DFT results

compound  symmetry  system  functional  remark  result
β-Si<sub>3</sub>N<sub>4</sub>(0001) (6.0 NH<sub>2</sub>/nm², 6.0 NH/nm²)  -  surface N atom (bonded to H and Si, and to Si of the adsorbate; donating an H bond to N; level with the adsorbate-free surface's top heavy atom) beside the adsorbed product of the step N-SiH2(NEt2)* + NH2 → N-SiH(NH2)(NEt2)* + H (earlier: SiH2(NEt2)2 binds at N-H and loses NEt2 as HNEt2), coverage 0.67 per nm²  r2SCAN on r2SCAN+rVV10 geometries  the product may have lower forms  Bader charge of N (ground state) -2.01 e; Bader charge of N (with the core hole, counting its charge) -1.59 e
bare GaN(10-10) surface  -  surface N atom (bonded to 3 Ga, and to N of the adsorbate; 0.1 Å below the adsorbate-free surface's top heavy atom) beside intact adsorbed N2O, coverage 1.01 per nm²  r2SCAN on r2SCAN+rVV10 geometries  -  Bader charge of N (ground state) -1.09 e; Bader charge of N (with the core hole, counting its charge) -0.99 e
2×1-reconstructed Si(100) slab with both atoms of every dimer singly F-terminated  -  N atom (bonded to 2 C and Hf; N-C 1.45 Å, N-Hf 2.06 Å) of intact adsorbed HfCp(NMe2)3, coverage 0.85 per nm²  r2SCAN on r2SCAN+rVV10 geometries  partly dissociated, with a bond stretched by over 18%; at best metastable, as a reacted form is lower  Bader charge of N (ground state) -1.28 e; Bader charge of N (with the core hole, counting its charge) -1.20 e; adsorbate's gain of Bader electrons with the core hole (which overstates the charge transfer) 0.14
h-BN  P6<sub>3</sub>/mmc  boron–carbon defect pair (B<sub>N</sub>–C<sub>N</sub>), at the measured lattice, charge +1  r²SCAN  -  Bader charge of N (one atom 2.6 Å from the defect's centre) -2.24 e; Bader charge of B (one atom 2.6 Å from the defect's centre) 1.82 e; Bader charge of N (one atom 3.2 Å from the defect's centre) -2.21 e; Bader charge of N (mean over 2 atoms 3.3 Å from the defect's centre) -2.21 e; Bader charge of N (one atom 3.4 Å from the defect's centre) -2.22 e; Bader charge of N (one atom 3.6 Å from the defect's centre) -2.19 e
wurtzite AlN  P63mc  O on N's site next to Sc on Al's site, charge +1, atom: N with 3 Al at 1.87 to 1.88 Å and 1 Sc at 2.02 Å, 2.0 Å from the defect  r²SCAN  -  Bader charge of N (ground state) -2.23 e; change in the Bader charge of N (from the perfect crystal) 0.17 e
hydroxylated monoclinic HfO2(-111), with 2.3 terminal OH and 2.3 bridging OH per nm²  -  N atom (in C12H30N4W; bonded to C and W, and to Hf of the surface) of reacted W(NtBu)2(NMe2)2 (turned into C12H31N4OW (with OH from the slab, on Hf and O)), coverage 0.57 per nm²  r2SCAN on r2SCAN+rVV10 geometries  other products may be lower  Bader charge of N (ground state) -1.24 e; Bader charge of N (with the core hole, counting its charge) -1.17 e; adsorbate's gain of Bader electrons with the core hole (which overstates the charge transfer) 0.27
α-cristobalite SiO<sub>2</sub>(101) slab with single (Q3) silanols at a coverage of 4.9 nm⁻²  -  N atom (in C4H11N2Sb; bonded to 2 C and Sb) of the adsorbed product of the step O-Sb(NMe2)2* + H → O-Sb(NMe2)(NMeCH2)* + H2 (earlier: Sb(NMe2)3 binds at O-H and loses NMe2 as HNMe2), coverage 0.61 per nm²  r2SCAN on r2SCAN+rVV10 geometries  the product may have lower forms  Bader charge of N (ground state) -1.39 e